Simulation summary

r²SCAN run on K2 Mg1 S4 Ti1 (P2, No. 3) finished: net magnetization = 0.00 μ_B/atom
r²SCAN+rVV10 run on In1 Te1 Th1 (P4/nmm, No. 129) finished: net magnetization = 0.00 μ_B/atom
r²SCAN+rVV10 run on K1 Na1 O4 S1 (P3m1, No. 156) finished: net magnetization = 0.00 μ_B/atom
r²SCAN run on B1 Cr1 Si1 (Cmcm, No. 63) finished: net magnetization = 0.00 μ_B/atom
r²SCAN+rVV10 run on BiHgSbS4 (Cm) finished: net magnetization = 0.00 μ_B/atom
r²SCAN run on As2 K2 S6 Sn1 (P3̄, No. 147) finished: net magnetization = 0.00 μ_B/atom
GGA-PBE run on As4 Pb1 Rh6 (P6̄m2, No. 187) finished: net magnetization = 0.00 μ_B/atom
r²SCAN run on B2 Br1 Cl1 Se6 Tl8 (Cm, No. 8) finished: net magnetization = 0.00 μ_B/atom
r²SCAN run on Mo1 S6 Ta2 (Cm, No. 8) finished: net magnetization = 0.00 μ_B/atom
r²SCAN run on Ti2BeAlB (Amm2) finished: net magnetization = 0.00 μ_B/atom
r²SCAN run on O4 Rb1 Tl1 W1 (C2/c, No. 15) finished: net magnetization = 0.00 μ_B/atom
r²SCAN+D4 run on mercury dibromide (R3̄m, No. 166) finished: net magnetization = 0.00 μ_B/atom
r²SCAN run on F2 Na3 Sb1 (P3̄m1, No. 164) finished: net magnetization = 0.00 μ_B/atom
r²SCAN run on Os1 Ta1 Tc1 Zr1 (F4̄3m, No. 216) finished: net magnetization = 0.00 μ_B/atom
r²SCAN run on Au4 Ba1 Bi1 Ca2 (Pmmm, No. 47) finished: net magnetization = 0.00 μ_B/atom
GGA-PBE run on Ga2 Ir1 Mg1 (P4₂/mnm, No. 136) finished: net magnetization = 0.00 μ_B/atom
r²SCAN run on Br3 Ge1 Li1 (Pna2₁, No. 33) finished: net magnetization = 0.00 μ_B/atom
r²SCAN run on Li1 P2 Sc1 Zn1 (P3m1, No. 156) finished: net magnetization = 0.00 μ_B/atom
r²SCAN run on As1 Cu1 O6 W1 (Pnma, No. 62) finished: net magnetization = 0.00 μ_B/atom
GGA-PBEsol run on Ce1 Ga1 Ni4 (Cmmm, No. 65) finished: net magnetization = 0.00 μ_B/atom
r²SCAN run on Y3AlC (Pm-3m) finished: net magnetization = 0.00 μ_B/atom
r²SCAN run on erbium(III) phosphate (Cmcm, No. 63) (remark: 4f moments left out) finished: net magnetization = 0.00 μ_B/atom
r²SCAN run on LuMgPd2 (P4/mmm) finished: net magnetization = 0.00 μ_B/atom
r²SCAN run on F13 Na14 (Fm3̄m, No. 225) finished: net magnetization = 0.00 μ_B/atom